Compound & Symmetry & Case & Method & Remark & Result \\
\hline
one Ru atom on free-standing monolayer 1H-MoS2 with a vacancy of one Mo and three of its S neighbours (cut from the upper face) & - & - & r2SCAN+rVV10 & not checked against measurements; assumes that the spin changes freely; leaving the opening costs more & activation energy for passing through the sheet from above, starting from the landing site 0.86 eV; through-layer migration barrier for an atom landing on the lower face, relative to its landing site 0.01 eV \\
4H-silicon carbide & - & interstitial Fe atom (Fe$_{\mathrm{i}}$), 4H polytype, neutral, 2 unpaired electrons, 1e20 defects/cm³, 300 K, relaxation-time approximation & r2SCAN + T-matrix and Boltzmann transport & this method missed its lab check; leaves out scattering by the defect's spin or reorientation; rough, as an atom is too loosely held to be harmonic & 50% accumulation frequency of the lattice thermal conductivity 2.4 THz; phonon mean free path (MFP) at which cumulative κ reaches 50% of the total 1800 nm \\
amorphous In-Ga-Zn oxide (In:Ga:Zn = 2:1:1) & - & In atom (bonded to 5 O; 3.89 Å from the defect) at an O vacancy (charge +2; the missing O was bonded to 1 In, 1 Ga and 2 Zn; nearest metals Zn at 1.9 Å, Ga at 2.0 Å, In at 2.0 Å, Zn at 2.7 Å and Zn at 3.7 Å) & DFT-r2SCAN & such values missed their lab check, which had only other elements; a learned potential made the glass; includes a lasting rearrangement of the glass & ¹¹⁵In C_Q -267 MHz; quadrupole asymmetry parameter η 0.38 \\
bare platinum(111) & - & reaction MoCl5 → MoCl4* + Cl*, 1.07 nm² cell, gas at 10 Pa & transition-state theory on rev-vdW-DF2//r2SCAN+rVV10 & this method missed its lab check on sticking probabilities; includes a change of the surface's moments; its electronic state is in doubt; the product can fall back, so it assumes a further step that takes 1 s & log10 of the site-normalized net reaction rate in s⁻¹ at 150 °C, with competing channels neglected 1.0; log10 of the site-normalized net reaction rate in s⁻¹ at 250 °C, with competing channels neglected 0.9; log10 of the site-normalized net reaction rate in s⁻¹ at 350 °C, with competing channels neglected 0.8; log10 of the site-normalized net reaction rate in s⁻¹ at 450 °C, with competing channels neglected 0.8 \\
clean Mo(110) compared with amorphous TiO$_2$ with an OH density of 4.1 nm⁻² & - & initial uptake of MoO2Cl2 after the inhibitor (dimethylamino)trimethylsilane (100 Pa; a full layer wherever it stays), precursor at 10 Pa & transition-state theory on optB88-vdW//r2SCAN+rVV10 (no better than guessing on published processes) & r2SCAN+rVV10 missed its lab check on sticking probabilities; first steps on ideal surfaces, not a film's selectivity; one patch of a glass that a learned potential made; this approach missed its lab check on selectivity; uptake on Mo(110) may be too high; uptake on TiO2 may be too low & log10 of the ratio of the uptake rate on Mo(110) to that on TiO$_2$ at 250 °C 12.9 \\
activated complex in the gas-phase reaction between MoOCl$_4$ and SiF(OSiH$_3$)$_3$ yielding MoOCl$_3$F and SiCl(OSiH$_3$)$_3$ & - & singlet path; second reactant: a molecular model of a fluoride; surface modeled: silica & ωB97X-D3(BJ) & - & length of the forming Si–Cl bond 2.19 angstrom; BO_Mayer(Si–Cl) of the forming bond 0.74 \\
H interstitial in an amorphous Ga-Zn mixed oxide (Ga:Zn = 2:1 by moles of metal) & - & 168-atom sample no. 2 & r2SCAN + transition-state theory & a learned potential made the glass; the activation energy is too high, to judge by measurements & log10 of the defect diffusion coefficient in cm²/s at 100 °C, with the Fermi level at the CBM and trapping at charge -1 -16.3; log10 of the defect diffusion coefficient in cm²/s at 200 °C, with the Fermi level at the CBM and trapping at charge -1 -13.2; log10 of the defect diffusion coefficient in cm²/s at 300 °C, with the Fermi level at the CBM and trapping at charge -1 -11.2; log10 of the defect diffusion coefficient in cm²/s at 400 °C, with the Fermi level at the CBM and trapping at charge -1 -9.8 \\
L12 Pd$_3$Sn & Pm$\bar{3}$m & r2SCAN structure & DFT-r2SCAN & - & product of bulk resistivity and electron mean free path, ρ₀λ, for constant mean free path 45.5 ×10⁻¹⁶ Ω m² \\
Ge:As (Fd-3m, [As] = 2.0×10²⁰ cm⁻³, 0.463% of Ge sites) & - & periodic array of neutral dopants, at the undoped r2SCAN lattice, no spin-orbit coupling, conduction band edge taken at L & TASK on r2SCAN geometries & not checked against measurements & doped-to-undoped band velocity ratio at the Fermi surface, corrected for supercell band folding 0.97; spectral weight of the unfolded band at the Fermi surface 91 %; relative As weight in the band's Fermi-surface states 2.3 %; replaced-atom character of the undoped band at the Fermi surface 0.5 % \\
elementary step NH$_3$* → NH$_2$* + H* on Ru(0001) precovered with 1.3 cyclopentadienyl groups per nm² & - & 1.59 nm² cell & RPBE//rev-vdW-DF2 & any barrier to entering the layer is left out & energy of the activated complex relative to the reactant in the gas phase 0.83 eV \\
clean β-Si$_3$N$_4$(0001) surface & - & band of the N-C stretch of CH2 bonded to C and N (mixed with the rock of CH3 bonded to N; rock of CH3 bonded to C; the 2nd highest in wavenumber of 3 such; 2 modes per cell) at the reacting site after the step Hf(NEtMe)4 → Hf(NEtMe)3* + NEtMe*, 1.5 nm² cell & rev-vdW-DF2 & the product may have lower forms & average bond length for the stretching mode 1.475 angstrom \\
α-cristobalite SiO2(101) with 4.9 F per nm² & - & reaction Si* + F* + CH3COOH(g) → Si(CH3COO)* + HF(g) at a top Si atom (originally bonded to 3 O and 1 F), 1.63 nm² cell & HSE06-D3(BJ)//r2SCAN+rVV10 & not checked against measurements & ΔE$_{rxn}$ for the ligand-uptake step 0.42 eV \\
3R-MoS2 & R3m & Na on Mo's site, in the growth that favours it most, with chemical potentials relative to the elements of -1.89 eV for Na and -2.72 eV for Mo & r2SCAN+rVV10 with HSE06 band edges & not checked against measurements & formation energy at the VBM for charge state +1 4.98 eV; formation energy at the VBM for charge state 0 4.80 eV; formation energy at the VBM for charge state -1 5.03 eV; formation energy at the VBM for charge state -2 5.89 eV; formation energy with the Fermi level at midgap 4.32 eV \\
second transition state in the aqueous cleavage of the Si-Si bond of SiH2(OH)-SiH3 (a cluster model of silicon) by HF & - & 3 further explicit waters, etchant at 1 mol/L, associative path; at this point: Si-Si breaks & B3LYP-D4/C-PCM & - & Si-Si bond distance (bond to the leaving group) 3.503 angstrom; imag. freq. (abs. value) 48 cm⁻¹ \\
clean (110) surface of tungsten & - & S atom (bonded to H and C, and to 2 W of the surface) of intact adsorbed MeSH, coverage 0.88 per nm² & r2SCAN on r2SCAN+rVV10 geometries & at best metastable, as a reacted form is lower & ground-state QTAIM charge of S -0.21 e; atoms-in-molecules (AIM) charge on S with the core vacancy present and its charge counted -0.39 e; gain in QTAIM electron population of the adsorbate due to the core hole (exaggerates the charge transfer) 0.77 \\
adsorbed SiH$_2$I$_2$ on the Si-terminated (011) surface of MnP-type RhSi (axis convention b < a < c) & - & - & detailed balance with unit sticking on rev-vdW-DF2 & this method missed its lab check on binding energies; some starts fell apart, so it may be short-lived & log10(k$_{des}$/s⁻¹) at 200 °C 9.0; log10(k$_{des}$/s⁻¹) at 300 °C 10.3; log10(k$_{des}$/s⁻¹) at 400 °C 11.2 \\